Task: estimate the HSE06 ΔSCF on r2SCAN+rVV10 geometries result for a surface In atom (bonded to 5 O; 4.1 Å below the adsorbate-free surface's top heavy atom; one of 2 alike) beside the adsorbed product of the step O-H* + O-Mg(C5H5)* → (O)2Mg* + CpH (earlier: MgCp2 binds at O-H and loses Cp as CpH) on amorphous InGaZnO4 with 6.9 OH per nm² (coverage 0.86 per nm²) (remark: its lab check passed, but had no case like this; one small patch, and a learned potential made the glass; the surface is metastable, as it has a lower form; the product may have lower forms).
Answer: ΔEB(In 3d5/2) relative to the substrate line -0.02 eV

Task: estimate the HSE06 ΔSCF on r2SCAN+rVV10 geometries result for a surface In atom (bonded to 5 O, and to O of the adsorbate; 1.7 Å below the adsorbate-free surface's top heavy atom; one of 3 alike) beside the adsorbed product of the step OH* + MeSO3H → O3SMe* + H2O on In₂O₃(111) (bixbyite, hydroxylated, bridging OH: 3.4 nm⁻²) (adsorption density 0.56 nm⁻²) (remark: its lab check passed, but had no case like this; the product may have lower forms).
Answer: ΔEB(In 3d5/2) relative to the substrate line 0.38 eV